{"compound": "cerium hafnium titanium oxide CeHfTi₂O₈", "space_group": "I4̄", "method": "r2SCAN meta-GGA", "formation energy per atom [eV atom⁻¹]": -3.49}
{"compound": "mercury tin chloride HgSnCl₂", "space_group": "R3̄m", "method": "r2SCAN+rVV10 shifted to the HSE06 gap", "computed absorption edge offset above Eg [eV]": 0.60, "direct optical absorption onset E_onset at 10 μm⁻¹ [eV]": 3.21, "coefficient of direct absorption for 589 nm light [per μm]": 0.00, "ideal solar cell efficiency for a 0.5 μm thick absorber with direct absorption only [%]": 7.8}
{"compound": "C₆H₆N₂O₄", "space_group": "Pc", "method": "r2SCAN + spin-orbit coupling", "r2SCAN gap with SOC [eV]": 3.86}
{"compound": "strontium calcium silver silicide SrCaAgSi₃", "space_group": "Fmmm", "method": "r2SCAN meta-GGA", "nearest-neighbour spacing d(Si–Si) [angstrom]": 2.35, "Ag–Si nearest-neighbor distance [angstrom]": 2.44, "Sr–Si nearest-neighbor distance [angstrom]": 3.25, "Ca–Ag nearest-neighbor distance [angstrom]": 3.30}
{"compound": "silver(II) sulfate", "space_group": "I4̄", "method": "r2SCAN meta-GGA", "in-plane (ab) hole effective mass [mₑ]": 12, "effective mass of holes in the c direction [mₑ]": 4.3}
{"compound": "lead manganese aluminum sulfide Pb₂MnAlS₅", "space_group": "Cmc2₁", "method": "r2SCAN meta-GGA", "net spin moment [μ_B/atom]": 0.00}
{"compound": "orthorhombic LuFeO₃", "method": "r2SCAN+U", "net spin moment [μ_B/atom]": 0.00, "measured": "saturation moment per atom 0.0108 μB (orthoferrite, in a saturating field, weak ferromagnetic moment of canted antiferromagnet)"}
{"compound": "V-Ni compound VNi₇", "space_group": "Fm3̄m", "method": "r2SCAN meta-GGA", "V 3d PDOS per atom integrated over occupied states": 3.9, "vanadium 3d band centre (filled states only, Fermi level at zero) [eV]": -2.86, "Ni 3d PDOS per atom integrated over occupied states": 8.8, "nickel 3d band centre (filled states only, Fermi level at zero) [eV]": -2.33}